intermetallic WCrRhIr (Pmmm) / r²SCAN / imaginary part of the interband dielectric function at 0.5 eV: 36 / imaginary part of the interband dielectric function at 0.75 eV: 49 / imaginary part of the interband dielectric function at 1 eV: 63 / imaginary part of the interband dielectric function at 1.25 eV: 55 / imaginary part of the interband dielectric function at 1.5 eV: 51 / imaginary part of the interband dielectric function at 2 eV: 40